Calculations on monoclinic sodium lutetium oxide NaLuO2 in No. 12 with HSE yield a theoretical smallest valence-to-conduction band separation at the same k-point of 5.64 eV.